Simulation summary

Within GGA-PBEsol, Ta2WMo3 (P4/mmm) is found to have an elastic stiffness c33 of 457.0 GPa, an elastic stiffness c44 of 100.1 GPa, a polarization-averaged intraband plasma energy of 7.245 eV, a basal-plane Drude plasma energy ħω_p of 7.340 eV, a Drude plasma frequency for light polarized along c of 7.053 eV and a ρ0λ averaged over transport directions of 8.095 10⁻¹⁶ Ω m².

ordered LaP0.5Sb0.5 (P4/mmm, tetragonal) was studied in GGA-PBEsol, where its elastic stiffness c33 equals 158.8 GPa, its elastic stiffness c44 equals 23.84 GPa, its Poisson's ratio from the Hill-averaged bulk and shear moduli equals 0.259, its longitudinal wave velocity of the polycrystalline aggregate equals 4.421 km/s, its transverse wave speed cT in a polycrystalline solid equals 2.521 km/s and its Debye temperature from elastic constants equals 267.6 K.

Ti5Pd (P4/mmm, tetragonal) was studied in r2SCAN meta-GGA, where its elastic stiffness c33 equals 152.6 GPa, its elastic stiffness c44 equals 75.54 GPa, its Poisson's ratio from the Hill-averaged bulk and shear moduli equals 0.333, its longitudinal wave velocity of the polycrystalline aggregate equals 5.771 km/s, its transverse wave speed cT in a polycrystalline solid equals 2.886 km/s and its Debye temperature from elastic constants equals 377.0 K.

Within GGA-PBEsol, SrPd2SiAs (I4mm, tetragonal) is found to have an elastic stiffness c33 of 162.2 GPa, an elastic stiffness c44 of 53.87 GPa, a polarization-averaged intraband plasma energy of 4.602 eV, a basal-plane Drude plasma energy ħω_p of 4.001 eV, a Drude plasma frequency for light polarized along c of 5.615 eV and a ρ0λ averaged over transport directions of 14.13 10⁻¹⁶ Ω m².